Compound; Space group; System; Method; Result
Sn3Te2Se; Pnma; temperature: 900, bands: hse06, carriers: electrons, doping: 19; strained cells' levels (r2SCAN, without spin-orbit coupling); conduction-band deformation potential 3.7 eV
Sr3LaBi3 intermetallic; P213; temperature: 600, bands: hse06, carriers: electrons, doping: 19; strained cells' levels (r2SCAN, without spin-orbit coupling); conduction-band deformation potential 2.0 eV
ordered TlIn0.5Ga0.5Te2; P4/nbm; temperature: 600, bands: hse06, carriers: electrons, doping: 19; strained cells' levels (r2SCAN, without spin-orbit coupling); conduction-band deformation potential 1.5 eV
ordered NaGa0.5Al0.5Sn2; P21; temperature: 900, bands: hse06, carriers: electrons, doping: 19; strained cells' levels (r2SCAN, without spin-orbit coupling); conduction-band deformation potential 0.9 eV
LiAuGa2Te4; I-42m; temperature: 600, bands: hse06, carriers: electrons, doping: 19; strained cells' levels (r2SCAN, without spin-orbit coupling); conduction-band deformation potential 3.8 eV
LiSrBi; Pnma; temperature: 600, bands: hse06, carriers: electrons, doping: 19; strained cells' levels (r2SCAN, without spin-orbit coupling); conduction-band deformation potential 2.2 eV
ordered Sn0.75Ge0.25Te; R3m; temperature: 600, bands: hse06, carriers: electrons, doping: 19; strained cells' levels (r2SCAN, without spin-orbit coupling); conduction-band deformation potential 2.3 eV
calcium lead tin selenide CaPbSnSe3; P3m1; temperature: 600, bands: hse06, carriers: electrons, doping: 19; strained cells' levels (r2SCAN, without spin-orbit coupling); conduction-band deformation potential 3.6 eV
delafossite silver aluminum oxide; R-3m; temperature: 300, carriers: electrons, doping: 19; r2SCAN; "conduction-band deformation potential 7.2 eV; optical dielectric constant (AMSET input) 5.3"
cadmium telluride CdTe2; Pa-3; temperature: 900, bands: hse06, carriers: electrons, doping: 19; strained cells' levels (r2SCAN, without spin-orbit coupling); conduction-band deformation potential 1.8 eV
Ca3La7Ce3N13; R3; temperature: 600, bands: hse06, carriers: electrons, doping: 19; strained cells' levels (r2SCAN, without spin-orbit coupling); conduction-band deformation potential 3.2 eV
NaLi2Bi intermetallic; Fm-3m; temperature: 300, bands: hse06, carriers: electrons, doping: 19; strained cells' levels (r2SCAN, without spin-orbit coupling); conduction-band deformation potential 1.7 eV
LaHTe; P-6m2; temperature: 900, bands: hse06, carriers: electrons, doping: 19; strained cells' levels (r2SCAN, without spin-orbit coupling); conduction-band deformation potential 2.4 eV
MgAs2Te4; R-3m; temperature: 300, bands: hse06, carriers: electrons, doping: 19; strained cells' levels (r2SCAN, without spin-orbit coupling); conduction-band deformation potential 1.8 eV
Te5S; C2; temperature: 900, bands: hse06, carriers: electrons, doping: 19; strained cells' levels (r2SCAN, without spin-orbit coupling); conduction-band deformation potential 2.0 eV
pyrite-type zinc diselenide; -; temperature: 900, bands: hse06, carriers: electrons, doping: 19; strained cells' levels (r2SCAN, without spin-orbit coupling); conduction-band deformation potential 2.5 eV